Calculated properties

- InSbSe4 [P2/m]: G0W0 from r2SCAN reduction in band dispersion at EF by G₀W₀ corrections to r²SCAN -16 %, r2SCAN+G0W0 occupied QP bandwidth 6.10 eV, quasiparticle renormalization factor Z at EF from G₀W₀ on top of r²SCAN 0.682
- In11S16 [P-4m2]: G0W0 from r2SCAN reduction in band dispersion at EF by G₀W₀ corrections to r²SCAN -6 %, r2SCAN+G0W0 occupied QP bandwidth 1.25 eV, quasiparticle renormalization factor Z at EF from G₀W₀ on top of r²SCAN 0.655
- Ba5GeBr5 [No. 12]: G0W0 from r2SCAN reduction in band dispersion at EF by G₀W₀ corrections to r²SCAN -3 %, r2SCAN+G0W0 occupied QP bandwidth 0.43 eV, quasiparticle renormalization factor Z at EF from G₀W₀ on top of r²SCAN 0.595
- HfTeS [No. 156]: G0W0 from r2SCAN reduction in band dispersion at EF by G₀W₀ corrections to r²SCAN -19 %, r2SCAN+G0W0 occupied QP bandwidth 6.39 eV, quasiparticle renormalization factor Z at EF from G₀W₀ on top of r²SCAN 0.739
- tetragonal tungsten bronze Sr3Nb5O15: G0W0 from r2SCAN reduction in band dispersion at EF by G₀W₀ corrections to r²SCAN -1 %, r2SCAN+G0W0 occupied QP bandwidth 0.44 eV, quasiparticle renormalization factor Z at EF from G₀W₀ on top of r²SCAN 0.61
- MgTi2O4 [No. 63]: G0W0 from r2SCAN reduction in band dispersion at EF by G₀W₀ corrections to r²SCAN 7 %, r2SCAN+G0W0 occupied QP bandwidth 1.95 eV, quasiparticle renormalization factor Z at EF from G₀W₀ on top of r²SCAN 0.524
- Na2N2F [No. 166]: G0W0 from r2SCAN reduction in band dispersion at EF by G₀W₀ corrections to r²SCAN 12 %, r2SCAN+G0W0 occupied QP bandwidth 0.64 eV, quasiparticle renormalization factor Z at EF from G₀W₀ on top of r²SCAN 0.475
- Sr2TaNb4O9 [No. 123]: G0W0 from r2SCAN reduction in band dispersion at EF by G₀W₀ corrections to r²SCAN -2 %, r2SCAN+G0W0 occupied QP bandwidth 9.45 eV, quasiparticle renormalization factor Z at EF from G₀W₀ on top of r²SCAN 0.658
- In3Te2 [R-3m]: G0W0 from r2SCAN reduction in band dispersion at EF by G₀W₀ corrections to r²SCAN -2 %, r2SCAN+G0W0 occupied QP bandwidth 7.39 eV, quasiparticle renormalization factor Z at EF from G₀W₀ on top of r²SCAN 0.714
- HgO [No. 221]: G0W0 from r2SCAN reduction in band dispersion at EF by G₀W₀ corrections to r²SCAN -2 %, r2SCAN+G0W0 occupied QP bandwidth 8.44 eV, quasiparticle renormalization factor Z at EF from G₀W₀ on top of r²SCAN 0.609
- Zr4AsTe5 [No. 12]: G0W0 from r2SCAN reduction in band dispersion at EF by G₀W₀ corrections to r²SCAN -4 %, r2SCAN+G0W0 occupied QP bandwidth 5.95 eV, quasiparticle renormalization factor Z at EF from G₀W₀ on top of r²SCAN 0.699